Calculated properties

MS2 predicts that NiSnZr half-Heusler has an incompressibility of 134 GPa.
vdW-DF-cx, Reuss's bound, as under hydrostatic pressure gives alpha-GeTe [R3m, rhombohedral] an incompressibility of 40 GPa. In experiments on it, the bulk modulus is 49.9 GPa.
r2SCAN+rVV10 predicts that Ba₂Bi₅Ga [I4mm, tetragonal] has an incompressibility of 26 GPa.
HSEsol gives AuLaSb₂ [P4/nmm, tetragonal] an incompressibility of 78 GPa.
r2SCAN gives Ag₂AsMgS₄ [I4̄, tetragonal] an incompressibility of 56 GPa.
RPBE gives cubic Laves phase Cu₂Mg an incompressibility of 84 GPa. When it is measured, the bulk modulus is 88 GPa (single crystal, 300 K, adiabatic, from single-crystal elastic constants).
r2SCAN+U predicts that CoMgMn₃O₈ [Cm, monoclinic] has an incompressibility of 136 GPa.
MS2 predicts that Rb [Im3̄m, cubic] has an incompressibility of 3 GPa. In the lab, it shows a bulk modulus of 2.66 GPa (298 K).